DFT results

adsorbed Si atom on the Si termination of C54 TiSi2(111), top atoms shifted to the lowest form found in the cut's own cell, with a the shortest axis and c the longest by r2SCAN + transition-state theory with r2SCAN vibrations (remark: this method missed its lab check on pure metals' adatoms; a lower path may exist; the path runs obliquely to this direction) → log10 of the defect's own diffusion coefficient in cm²/s at 300 °C (along [-110]) -7.6, log10 of the surface mass-transport diffusivity δD in cm³/s at 100 °C (along [-110], stoichiometric crystal) -28.2, log10 of the surface mass-transport diffusivity δD in cm³/s at 300 °C (along [-110], stoichiometric crystal) -21.7, log10 of the surface mass-transport diffusivity δD in cm³/s at 400 °C (along [-110], stoichiometric crystal) -19.9
Pt2Al3 (space group #164), Al_Pt–V_Pt defect complex by r2SCAN + transition-state theory with r2SCAN vibrations (remark: this method missed its lab check on diffusion in compounds; a lower path may exist) → log10 of the defect's own diffusion coefficient in cm²/s at 300 °C (in the basal plane) -23.3